Calculated properties

We ran HSE06 on the point defect Vac_Y^{×} in Y2LuScO6 in P-6m2, #187 (30-atom simulation cell) and found that its calculated width of the largest electronic gap close to E_F is 3.385 eV, its calculated occupied-unoccupied gap is 0.000 eV, its net spin magnetic moment per cell is 3 Bohr magnetons and its largest single-site spin moment (m_max) is 0.654 Bohr magnetons.